Calculations on 2H-WS2 (P63/mmc) with As on 1.56% of the S sites (5.7×10²⁰ cm⁻³) (bulk layered crystal, periodic array of neutral dopants, at the undoped r2SCAN+rVV10 lattice, no spin-orbit coupling) with TASK on r2SCAN+rVV10 geometries (remark: not checked against measurements) yield a Fermi level below the valence band edge of 0.343 eV and a Fermi level below the conduction band edge of 1.663 eV. With r2SCAN ΔSCF on r2SCAN+rVV10 geometries, we obtain for a Br atom (bonded to 3 Cu of the surface) of reacted BrF3 (split into Br (on Cu) and 3 × F (on Cu)) on clean Cu(111) surface (at a coverage of 1.14/nm²) (remark: not checked against measurements; other products may be lower) a core-level Br 3d5/2 binding-energy shift (relative to Br bonded to 3 F in gaseous BrF3, after adding the adsorbate-free surface's work function) of -8.54 eV, an initial-state part of the Br 3d5/2 shift (relative to Br bonded to 3 F in gaseous BrF3, after adding the adsorbate-free surface's work function) of -4.86 eV and a final-state (screening) part of the Br 3d5/2 shift (relative to Br bonded to 3 F in gaseous BrF3, after adding the adsorbate-free surface's work function) of -3.68 eV. Calculations on OH adsorbed on bare Pt(111) (coverage 0.94 per nm², intact) with r2SCAN+rVV10 (remark: the program warned about an electronic state) yield a net Bader charge on the adsorbate of -0.38 e, a work function change on adsorption of -0.24 eV and a magnitude of the adsorbate's Hirshfeld spin moment of 0.00 μB. With LDA, we obtain for a rutile TiO2/SnO2 (001) superlattice (1 and 1 cation planes in turn, stress-free, space group Cmm2, the ideal rutile cell's axes a ≤ b, single domain at 0 K and fixed strain) (remark: the same calculation in r2SCAN+rVV10 missed its lab check; the cell is polar, so this may be a frozen ferroelectric's response; undoped rutile TiO2 comes out much too soft) a mean static permittivity of 43.4, a static permittivity normal to the layers of 86.0, a static permittivity along a of 22.1, a static permittivity along b of 22.1 and a static permittivity along c of 86.0. With r2SCAN-D4//ωB97X-D3(BJ), we obtain for gaseous MoCl (name: molybdenum monochloride) (remark: not checked against measurements; a ground state's spin is unsure) an adiabatic electron affinity of 1.17 eV and an anion vertical detachment energy of 1.39 eV. Calculations on an O atom (bonded to 2 In and 2 Zn; 2.80 Å from the defect) (the lower in shift of 2 such) at an O vacancy (charge +2; the missing O was bonded to 1 Ga and 3 Zn; nearest metals Ga at 1.8 Å, Zn at 2.0 Å, Zn at 2.2 Å, Zn at 2.7 Å and In at 3.6 Å) in amorphous In-Ga-Zn oxide (In:Ga:Zn = 2:1:2) with r2SCAN (remark: not checked against measurements; a learned potential made the glass; without the cell's charged background, about 0.2 eV higher per unit of positive charge; with the core hole its sign may differ) yield an initial-state O 1s binding-energy shift (relative to its element's mean in the defect-free film) of 0.27 eV and an initial-state O 1s binding-energy shift (relative to the same atom without the defect) of 0.21 eV. Calculations on adsorbed SiH4 on the silicon-terminated (210) surface of TiSi (indexed with b < c < a) with rev-vdW-DF2 (remark: this method missed its lab check on binding energies) yield a harmonic free energy of adsorption at 10 Pa (200 °C) of 0.06 eV, a harmonic free energy of adsorption at 10 Pa (300 °C) of 0.30 eV and a harmonic free energy of adsorption at 10 Pa (400 °C) of 0.54 eV. Calculations on complex of one Zr atom on an Si site and one Si vacancy in Zr2Si (I4/mcm) with r2SCAN (remark: this method missed its lab check on diffusion in compounds; a lower path may exist) yield a migration barrier (in the basal plane) of 5.27 eV and an activation energy of diffusion, formation plus migration (in the basal plane, stoichiometric crystal at 300 °C) of 10.64 eV. Calculations on HfO2:Gd,F (P21/c monoclinic) with 3.12% cation-site Gd and 1.56% anion-site F (no applied stress, one SQS realization with cell contents Hf31GdO63F) with PBEsol (remark: not checked against measurements) yield a shortest edge of the pseudocubic cell of 5.112 Å, a middle edge of the pseudocubic cell of 5.186 Å and a longest edge of the pseudocubic cell of 5.283 Å. Calculations on the NH3/Ir(211) adsorption system with detailed balance with unit sticking on RPBE//rev-vdW-DF2 (remark: the same calculation in rev-vdW-DF2 missed its lab check on binding energies) yield a log10 of the desorption rate constant in s⁻¹ (200 °C) of 6.4, a log10 of the desorption rate constant in s⁻¹ (300 °C) of 7.9 and a log10 of the desorption rate constant in s⁻¹ (400 °C) of 9.0. With LAK, we obtain for CuS2 (Pa-3) (r2SCAN structure) a product ρλ of resistivity and mean free path (constant mean free path) of 12.9 ×10⁻¹⁶ Ω m². Calculations on an O atom (bonded to 3 Ga at 1.85 to 1.92 Å) (the higher in coupling of 2 such) in a-Ga2O3 (defect-free, melt-quenched sample 2) with HSE06 on r2SCAN geometries (remark: such values missed their lab check; a learned potential made the glass) yield a quadrupole coupling C_Q of ¹⁷O of 7.17 MHz. With r2SCAN on r2SCAN+rVV10 geometries, we obtain for an O atom (in O4Ru; bonded to Ru, and to C of the surface) of reacted RuO4 (turned into CH3O4Ru (with CH3 from the slab, on Si)) on (101) surface of α-cristobalite SiO2 bearing 2.4 trimethylsiloxy and 2.4 OH groups per square nanometer (at a coverage of 0.61/nm²) (remark: one of several forms of this termination; other products may be lower; less sure, as electrons probably drifted into a level that the hole pulls down) a Bader charge of O (with the core hole, counting its charge) of -0.58 e and an adsorbate's gain of Bader electrons with the core hole (which overstates the charge transfer) of 0.35. Calculations on the perovskite compound PbTiO3 (sp. gr. P4mm, zero applied stress, pseudo-cubic basis with c ≥ b ≥ a) with r2SCAN+rVV10 (remark: this method missed its lab check; functionals give different forms of the perovskite cell; the cell is polar, so this may be a frozen ferroelectric's response) yield a soft-mode frequency along a of 94 cm-1, a soft-mode frequency along b of 94 cm-1, a soft-mode frequency along c of 156 cm-1, a soft-mode share of the ionic permittivity along a of 0.58, a soft-mode share of the ionic permittivity along b of 0.58 and a soft-mode share of the ionic permittivity along c of 0.60. Calculations on a free-standing (110) nanofilm (thickness 1.05 nm) of RuAl (Pm-3m) (5 atomic planes, ordered array of 7.9 O adatoms per nm² on the upper surface, at 300 K, current flow in the [1-10] direction) with r2SCAN (remark: not checked against measurements; magnetic here, unlike the bulk, perhaps spuriously; functionals differ widely on its moments) yield a ballistic conductance per width of 9.68 G₀/nm, a ballistic conductance per cross-sectional area of 0.711 ×10¹⁵ S/m², a ratio to the bulk's ballistic conductance per area of 0.522, a ratio to the bulk's conductivity (at the same constant relaxation time) of 0.339, a share of the ballistic conductance in the majority spin channel of 41 % and a ratio to the clean film's ballistic conductance (along the same crystal direction) of 0.776. Calculations on the reaction SiCl4(g) → SiCl3* + Cl* (dissociative adsorption) at two neighbouring top atoms (bare C and bare C) on otherwise H-covered 4H-SiC(000-1) (0.98 nm² surface cell) with rev-vdW-DF2//r2SCAN+rVV10 (remark: not checked against measurements) yield an adsorption energy before reaction (negative if bound) of -0.38 eV and a reaction energy (from the separated reactants to the product) of -2.73 eV. With PBEsol, we obtain for the layered Ruddlesden-Popper perovskite Ca4Hf3O10 (vanishing stress tensor) (remark: not checked against measurements; the Ruddlesden-Popper cell can't hold tilts that may lower it) an energy relative to 3 perovskite CaHfO3 + 1 rock-salt CaO of 251.4 meV per formula unit. With PBE0-D3(BJ)//ωB97X-D3(BJ), we obtain for the gas-phase DEA channel WF5(OH) + e⁻ → WF5 + OH⁻ (remark: not checked against measurements) a thermochemical threshold energy at 0 K of 2.48 eV. Calculations on a doubly H-occupied O vacancy in a-InGaZnO4 (quench rate 270×10¹² K/s) (average over sites) with DD-PBE0 (remark: a learned potential made the glass; not checked against measurements) yield a transition level below conduction band (+2/0) of -0.10 eV and a transition level below conduction band (+2/0, after any downhill hop at each charge) of -0.02 eV. With r2SCAN with semicore states, we obtain for an O atom (bonded to 3 Ga at 1.80 to 1.88 Å) in amorphous gallium zinc oxide with an atomic Ga:Zn ratio of 1:1 (defect-free, melt-quenched sample 2) (remark: such values missed their lab check; a learned potential made the glass) a quadrupole coupling C_Q of ¹⁷O of 4.60 MHz. With LAK on r2SCAN geometries, we obtain for GaAs (F-43m) with Mg on 3.7% of the Ga sites (8.1×10²⁰ cm⁻³) (periodic array of neutral dopants, at the undoped r2SCAN lattice, no spin-orbit coupling) (remark: the same calculation in HSE06 missed its lab check) a rise of the absorption edge (undoped host with as many holes in rigid bands) of 0.454 eV, an optical effective mass (undoped host with as many holes in rigid bands) of 0.431 m_e and a unscreened plasma energy (undoped host with as many holes in rigid bands) of 1.61 eV. Calculations on the aqueous equilibrium [NbO(OH)3(H2O)2] + HF ⇌ [NbOF(OH)2(H2O)2] + H2O with ωB97M-V/C-PCM//B3LYP-D4 with no outer waters (remark: not checked against measurements, and ωB97M-V/SMD's mean absolute error on binding constants is 8.1 log units) yield a log10 of the equilibrium constant at 25 °C of 9.9. Calculations on Ni(CO) adsorbed on Ni/Si-terminated NiSi(111) precovered with 13.0 Si per nm² (1.16 nm² cell) with r2SCAN+rVV10//rev-vdW-DF2 (remark: the same calculation in rev-vdW-DF2 missed its lab check on clean surfaces) yield a formation energy (against Ni(s), CH4(g), H2O(g) and H2(g)) of 1.37 eV and a change in adsorption energy from the clean surface (positive if weaker) of 0.85 eV. Calculations on one H2O molecule in organosilicate glass (SiCOH) with 25% of the bridging O atoms replaced by CH2 (Si32C16O48H32 supercell) with transition-state theory on PBE0-D3(BJ) on r2SCAN+rVV10 geometries (remark: not checked against measurements; the glass is a bond-switching model; may hold only below about 10^4 Pa; uncertain by an order of magnitude or more; a real film may be far more permeable) yield a log10 of the permeability in mol/(m s Pa) (dilute gas, 25 °C, median over 5 cells) of -17.4. Calculations on the Langmuir–Hinshelwood step NH3* + F* → NH2* + HF* on the Si-terminated (10-11) plane of hexagonal-phase MoSi2 with harmonic transition-state theory on r2SCAN+rVV10//rev-vdW-DF2 (remark: the same calculation in rev-vdW-DF2 missed its lab check on barriers) yield a log10 of the forward rate constant in s⁻¹ (200 °C, per site at unit coverages) of -0.9, a log10 of the forward rate constant in s⁻¹ (300 °C, per site at unit coverages) of 1.5, a log10 of the forward rate constant in s⁻¹ (400 °C, per site at unit coverages) of 3.1 and a log10 of the backward rate constant in s⁻¹ (300 °C, per site at unit coverages) of 6.7. With PBE0-D3(BJ)//ωB97X-D3(BJ), we obtain for gaseous RuF3(NH2)⁺ (doublet, cation of: amidotrifluororuthenium) an electronic energy of the quartet relative to the doublet of 0.37 eV. Calculations on a Si dangling bond (backed by three Si) near the interface of HfO2/SiO2 on Si(001) (0.6 Å into the Si from interface 4, the lower (001) face of Si against SiO2, total charge 0, reaction: Si-H → bare Si + H on a nearby anion) with r2SCAN (remark: one path at one site in one model; the products have a lower arrangement; only H's modes are counted; the same calculation in HSE06 missed its lab check) yield a zero-point correction to the forward barrier (with hydrogen) of 0.065 eV, a zero-point correction to the forward barrier (with deuterium) of 0.046 eV, a zero-point correction to the reverse barrier (with hydrogen) of 0.005 eV, a zero-point correction to the reverse barrier (with deuterium) of 0.003 eV, a zero-point correction to the reaction energy (with hydrogen) of 0.060 eV and a zero-point correction to the reaction energy (with deuterium) of 0.043 eV. Calculations on 3C-SiC:As (F-43m, [As] = 1.5×10²¹ cm⁻³, 3.12% of Si sites) (periodically doped with neutral impurities, r2SCAN cell parameters from before doping, excluding SOC) with TASK on r2SCAN geometries (remark: not checked against measurements) yield a Fermi level above the conduction band edge (undoped host with as many electrons in rigid bands) of 0.688 eV and a density of states at the Fermi level (undoped host with as many electrons in rigid bands) of 3.7e+21 per eV per cm³. With transition-state theory on r2SCAN+rVV10 (no better than guessing on published processes), we obtain for the initial uptake of bis(2,4-dimethylpentadienyl)ruthenium after the inhibitor acetic acid (100 Pa; a layer with a one-molecule gap in each cell wherever it stays) on bare Ru(0001) versus amorphous Si3N4 with 4.3 NH2 and 4.3 NH per nm² (precursor at 10 Pa) (remark: this method missed its lab check on sticking probabilities; first steps on ideal surfaces, not a film's selectivity; one patch of a glass that a learned potential made; the slab has a lower form; this approach missed its lab check on selectivity; uptake on Ru(0001) is rough; uptake on Si3N4 may be too low) a log10 of the uptake rate on Ru(0001) over that on Si3N4 (150 °C) of 10.6, a log10 of the uptake rate on Ru(0001) over that on Si3N4 (250 °C) of 8.5 and a log10 of the uptake rate on Ru(0001) over that on Si3N4 (350 °C) of 7.0. Calculations on the splitting of the silicon model compound Si(SiH3)F2-SiH3 at the Si-Si bond by HF in water (associative pathway, 2 additional explicit waters, etchant concentration 1 mol/L) with LC-ωPBE-D3(BJ)/SMD//B3LYP-D4 (remark: this method missed its lab check) yield a Gibbs energy barrier at 25 °C (largest rise from the reactants or any minimum reached first) of 105.3 kJ/mol and a log10 of the Eyring rate per bond in s⁻¹ (25 °C, 1 mol/L of etchant) of -5.6. With PBE0-D3(BJ) on r2SCAN+rVV10 geometries, we obtain for the reaction Al-O + H2O → Al-OH + H-O of one molecule with one Al-O bond in Zr2Al2O7 (amorphous) (one scissile bond (1.75 Å, chosen for a low TS), attacked Al center bound to 4 O, leaving-group O to 2 Al and 1 Zr at 108° and 112° to the scissile bond) (remark: a learned potential made the glass; the molecule falls apart with no barrier; the attacked bond doesn't fully break) a theoretical gap of the cell at Γ (in the product) of 6.02 eV. Calculations on a C atom (in C6H6N; bonded to H and 2 C; one of 5 alike) of the adsorbed product of the step OH* + aniline → NHPh* + H2O on hydroxylated (0001) surface of α-Al2O3 with a bridging OH density of 15.3 nm⁻² (at a coverage of 0.73/nm²) with PBEsol ΔSCF on r2SCAN+rVV10 geometries (remark: not checked against measurements; the product may have lower forms) yield a core-level C 1s binding-energy shift (relative to C bonded to H and 2 C in gaseous aniline, 1.39 and 1.40 Å from its heavy neighbours) of -1.56 eV.